Calculated properties

Calculations on Sr$_2$AgAl [P4/mmm, tetragonal] with MACE-MPA-0 (machine-learned potential) yield a bulk modulus B of 27 GPa.
Calculations on ordered W$_{0.5}$Mo$_{0.5}$N [Amm2, orthorhombic] with PET-OMat-S (machine-learned potential) yield a bulk modulus B of 358 GPa.
With rVV10, we obtain for TlCuS [P4/nmm, tetragonal] a bulk modulus B of 35 GPa.
Calculations on cadmium diarsenide [I4$_1$22, tetragonal] with PET-OMAD-S (machine-learned potential) yield a bulk modulus B of 41 GPa.
With PET-OMAD-S (machine-learned potential), we obtain for TiNb$_2$Mo [Fm$\bar{3}$m, cubic] a bulk modulus B of 159 GPa.
With DFT-PBEsol, we obtain for KScCdF6 [P312] a bulk modulus B of 28 GPa.
With MACE-MPA-0 (machine-learned potential), we obtain for Ti7Ge [Pm-3] a bulk modulus B of 112 GPa.
With DFT-PBEsol, we obtain for LuNi4Ge [F-43m] a bulk modulus B of 164 GPa.
With DFT-PBEsol, we obtain for CaAg$_5$In [I$\bar{4}$m2, tetragonal] a bulk modulus B of 84 GPa.
Calculations on Sn$_2$Ge$_2$Te$_3$Se$_5$ [P1, triclinic] with PET-MAD-S 1.6 (machine-learned potential) yield a bulk modulus B of 22 GPa.
With rVV10, we obtain for Zr2TaSe4Te2 [P3m1] a bulk modulus B of 35 GPa.
With hybrid DFT (HSE06), we obtain for CaScSeS [R3m] a bulk modulus B of 75 GPa.
With PET-OMAD-S+D3(BJ) (machine-learned potential), we obtain for LiScC [F-43m] a bulk modulus B of 117 GPa.
Calculations on CGeSi$_4$ [Cm, monoclinic] with PET-OMat-S (machine-learned potential) yield a bulk modulus B of 105 GPa.
With hybrid DFT (HSE06), we obtain for RhPtZnIn [Pmmm, orthorhombic] a bulk modulus B of 176 GPa.
Calculations on AgGaSe2O8 [C2/m] with MACE-MPA-0 (machine-learned potential) yield a bulk modulus B of 41 GPa.
With hybrid DFT (HSE06), we obtain for Ti$_3$TaZn$_2$ [P$\bar{3}$m1, trigonal] a bulk modulus B of 134 GPa.
Calculations on NiAuIn [Imma, orthorhombic] with DFT-PBEsol yield a bulk modulus B of 118 GPa.
Calculations on ScAgCuIn [F$\bar{4}$3m, cubic] with HISS yield a bulk modulus B of 98 GPa.
With hybrid DFT (HSE06), we obtain for BaMg$_2$Au [Cmcm, orthorhombic] a bulk modulus B of 29 GPa.
Calculations on KRb₃Mg₄Bi₄ [I4mm] with DFT-PBEsol yield a bulk modulus B of 20 GPa.
With rev-vdW-DF2, we obtain for HfMoS3Te [P3m1] a bulk modulus B of 46 GPa.
Calculations on ZrPt$_2$S$_2$Se$_4$ [C2/m, monoclinic] with HSE06+D3(BJ) yield a bulk modulus B of 50 GPa.
Calculations on Ru$_2$NiGa [P4/mmm, tetragonal] with DFT-PBEsol yield a bulk modulus B of 256 GPa.
With PET-MAD-S 1.6 (machine-learned potential), we obtain for Nb$_4$Al$_3$ [P6/mmm, hexagonal] a bulk modulus B of 150 GPa.
With DFT-PBEsol, we obtain for Li3Au3H4F2 [Cm] a bulk modulus B of 46 GPa.
Calculations on Hg5S4Se [I-4] with PET-OMAD-S (machine-learned potential) yield a bulk modulus B of 56 GPa.
With DFT (LDA), we obtain for InSnTe$_3$ [P$\bar{3}$1m, trigonal] a bulk modulus B of 26 GPa.
With DFT (r2SCAN), we obtain for Sc$_2$Co$_3$Ir [R$\bar{3}$m, rhombohedral] a bulk modulus B of 192 GPa.
Calculations on Zr$_3$NbZn$_2$ [P4/mmm, tetragonal] with MACE-MPA-0 (machine-learned potential) yield a bulk modulus B of 101 GPa.
Calculations on LaNiSn [P6$_3$/mmc, hexagonal] with PET-OMat-S (machine-learned potential) yield a bulk modulus B of 63 GPa.
With SevenNet-l3i5 (machine-learned potential), we obtain for Zr$_6$FeIn$_2$ [P$\bar{6}$2m, hexagonal] a bulk modulus B of 105 GPa.